Computed values

## Ca4V3O7 (R-3)
r2SCAN+U results
E(lowest collinear) − E(spin spiral): 3.1 meV per magnetic atom
twist rate of the spin spiral: 293 ° per nm
pitch length of the magnetic spiral: 12 Å
deviation from collinearity of the nearest mutually rotated spins in the spin spiral: 86 °

## MnCa₂BaPHF₄ (R-3m)
r2SCAN results
E(lowest collinear) − E(spin spiral): 6.8 meV per magnetic atom
pitch length of the magnetic spiral: 11 Å
deviation from collinearity of the nearest mutually rotated spins in the spin spiral: 69 °
twist rate of the spin spiral: 339 ° per nm

## Mn₂ZnCd₃Lu₃Tl₃LiKS₁₃ (P3m1)
r2SCAN results
E(lowest collinear) − E(spin spiral): 10.2 meV per magnetic atom
twist rate of the spin spiral: 604 ° per nm
pitch length of the magnetic spiral: 6 Å
deviation from collinearity of the nearest mutually rotated spins in the spin spiral: 60 °

## V₅Mg₆CaO₁₂ (Cm)
r2SCAN+U results
E(lowest collinear) − E(spin spiral): 3.5 meV per magnetic atom
twist rate of the spin spiral: 340 ° per nm
pitch length of the magnetic spiral: 11 Å
deviation from collinearity of the nearest mutually rotated spins in the spin spiral: 81 °

## MgCuO₂ (C2/m)
r2SCAN results
E(lowest collinear) − E(spin spiral): 0.2 meV per magnetic atom

## Co₃Cu₂O₅ (Pc)
r2SCAN+U results
E(lowest collinear) − E(spin spiral): 3.4 meV per magnetic atom
twist rate of the spin spiral: 439 ° per nm
pitch length of the magnetic spiral: 8 Å
deviation from collinearity of the nearest mutually rotated spins in the spin spiral: 53 °

## NiCu₂Cl₆ (C2/m)
r2SCAN+U results
E(lowest collinear) − E(spin spiral): 0.9 meV per magnetic atom
twist rate of the spin spiral: 149 ° per nm
pitch length of the magnetic spiral: 24 Å
deviation from collinearity of the nearest mutually rotated spins in the spin spiral: 50 °

## VMg₄O₅ (I4/mmm)
r2SCAN+U results
E(lowest collinear) − E(spin spiral): 0.0 meV per magnetic atom
fraction of the spin-twist energy cost canceled by competing exchange interactions: 100 %
deviation from collinearity of the nearest mutually rotated spins in the spin spiral: 0.00 °
twist rate of the spin spiral: 0 ° per nm